Calculated properties

When Tl2UTe3 (C2/m, #12) is calculated with r2SCAN+rVV10, the NN U–Te separation is 3.05 angstrom and the NN Tl–Te separation is 3.31 angstrom. When Ta3CoN (P-1, #2) is calculated with r2SCAN, the NN Ta–N separation is 2.12 angstrom and the NN Ta–Co separation is 2.45 angstrom. When Ca28Al11 (Imm2, #44) is calculated with r2SCAN, the NN Ca–Al separation is 3.12 angstrom. We ran r2SCAN on MnGe2 (I4/mcm, #140) and found that its shortest Mn–Mn distance is 2.52 angstrom and its NN Mn–Ge separation is 2.60 angstrom. When NbNi2 (I4/mmm) is calculated with r2SCAN, the shortest Ni–Ni distance is 2.58 angstrom and the NN Nb–Ni separation is 2.59 angstrom. When Y2Sc4C3Bi3 (C2/c, #15) is calculated with r2SCAN, the NN Sc–C separation is 2.30 angstrom, the NN Y–C separation is 2.47 angstrom and the NN Sc–Bi separation is 3.20 angstrom. When Rb4AuBrCl2 (I4/mmm, #139) is calculated with r2SCAN+rVV10, the NN Rb–Au separation is 3.35 angstrom, the NN Rb–Br separation is 3.35 angstrom and the NN Rb–Cl separation is 3.35 angstrom. When Zr5Ge2Bi2 (Cmce, #64) is calculated with r2SCAN, the shortest Ge–Ge distance is 2.74 angstrom, the NN Zr–Ge separation is 2.78 angstrom and the NN Zr–Bi separation is 3.01 angstrom. We ran r2SCAN on SrLaAg3 (Cmcm, #63) and found that its shortest Ag–Ag distance is 2.73 angstrom, its NN La–Ag separation is 3.23 angstrom and its NN Sr–Ag separation is 3.38 angstrom. When Fr4NaCd3F12 (Im-3m, #229) is calculated with r2SCAN, the NN Cd–F separation is 2.14 angstrom, the NN Na–F separation is 2.38 angstrom and the NN Fr–F separation is 3.19 angstrom. When ordered Hf0.8Ti0.2Zn (P4/mmm, #123) is calculated with r2SCAN, the NN Ti–Zn separation is 2.72 angstrom and the NN Hf–Zn separation is 2.83 angstrom. We ran r2SCAN on Ba3Ag2Al4 (C2/m, #12) and found that its shortest Al–Al distance is 2.67 angstrom, its NN Ag–Al separation is 2.69 angstrom, its NN Ba–Ag separation is 3.48 angstrom and its NN Ba–Al separation is 3.51 angstrom. We ran r2SCAN+rVV10 on Ag6BiBr12 (R-3, #148) and found that its NN Ag–Br separation is 2.65 angstrom and its NN Bi–Br separation is 2.85 angstrom. When Zr2TiIr3 (Immm) is calculated with r2SCAN, the NN Ti–Ir separation is 2.60 angstrom and the NN Zr–Ir separation is 2.75 angstrom. We ran r2SCAN+rVV10 on La3ZnO (Imma, #74) and found that its NN La–O separation is 2.52 angstrom and its NN La–Zn separation is 3.06 angstrom. We ran r2SCAN on La3MgCo (Pm-3m, #221) and found that its NN La–Co separation is 2.70 angstrom and its NN La–Mg separation is 3.81 angstrom. When Y2NbRu2 (Immm, #71) is calculated with r2SCAN, the NN Nb–Ru separation is 2.52 angstrom and the NN Y–Ru separation is 3.03 angstrom. We ran r2SCAN+rVV10 on IrSbBr6 (C2) and found that its NN Ir–Br separation is 2.50 angstrom and its NN Sb–Br separation is 2.79 angstrom. We ran r2SCAN on Y2CrMnSi2C (Cm, #8) and found that its NN Cr–C separation is 1.90 angstrom, its NN Mn–C separation is 1.93 angstrom, its NN Mn–Si separation is 2.43 angstrom, its NN Cr–Si separation is 2.44 angstrom and its NN Y–C separation is 2.55 angstrom. We ran r2SCAN+U on Ca2CuIrO6 (P-1, #2) and found that its NN Ir–O separation is 1.91 angstrom, its NN Cu–O separation is 1.94 angstrom and its NN Ca–O separation is 2.30 angstrom. We ran r2SCAN on Co5Al4Ge (P4/mmm, #123) and found that its NN Co–Ge separation is 2.43 angstrom and its NN Co–Al separation is 2.44 angstrom. We ran r2SCAN+rVV10 on Rb3Y2CrSe6 (C2/m, #12) and found that its NN Cr–Se separation is 2.64 angstrom, its NN Y–Se separation is 2.86 angstrom and its NN Rb–Se separation is 3.34 angstrom. When C8H10CdClN5O2S2 (P21, #4) is calculated with r2SCAN+rVV10, the NN N–H separation is 1.01 angstrom, the NN C–H separation is 1.08 angstrom, the NN C–O separation is 1.26 angstrom, the NN C–N separation is 1.32 angstrom, the shortest C–C distance is 1.36 angstrom and the NN C–S separation is 1.72 angstrom. We ran r2SCAN on SrCaPdSi3 (Fmmm, #69) and found that its shortest Si–Si distance is 2.33 angstrom, its NN Pd–Si separation is 2.40 angstrom, its NN Ca–Si separation is 3.24 angstrom and its NN Sr–Pd separation is 3.27 angstrom.